Computed values

AlGa₂MgCa (100) (No. 119) (10.6-Å-thick slab) was studied in LDA, where its DOS near EF (about ±0.2 eV) equals 0.420 states/eV per atom. Within r2SCAN+D3(BJ), an ultrathin sheet of copper(II) carbodiimide (No. 63) (1L) is found to have an average nearest-neighbor distance of 1.405 Å, a geometric thickness (center to center of the outermost atoms) of 0.000 Å, a unit-cell parameter a of 2.924 Å and a b of 5.026 Å. Within MACE-MPA-0 (machine-learned potential), PtRu₂Sc₃ (No. 123) is found to have an E_f of -0.84 eV atom⁻¹. Within HSE03, PdGd₂BaO₅ (101) (No. 127) (8.7-Å-thick slab) is found to have an E_vac − E_CBM of 2.77 eV. The (100) surface of BaRh2Zn2 (I4/mmm) (9.0 Å film) was studied in vdW-DF3-opt2 (remark: doubtful: it includes the strain energy of another functional's geometry), where its surface formation energy equals 1.15 J/m^2. ZrCu6Ga6 (Immm) was studied in r2SCAN, where its E_f equals -0.27 eV atom⁻¹. Within PBEsol, the v_{Ti}⁰ defect (site 1 of 4) in VTi₉Si₆ (No. 149) (supercell size: 32 atoms) is found to have a DOS near EF (about ±0.4 eV) of 0.735 states/eV per atom, a spin polarisation of the electronic states near the Fermi level of -0.38 %, a cell spin magnetic moment of 0.316 μB and a maximum atom-resolved spin moment of 0.136 μB. Within r2SCAN, Ga₄Ag₅ (110) (No. 139) (21.0-Å-thick slab) (remark: doubtful: the cells may differ in a second way, such as a distortion that only some of them made, so their differences needn't come from the stated change) is found to have a vacuum work function of 4.34 eV.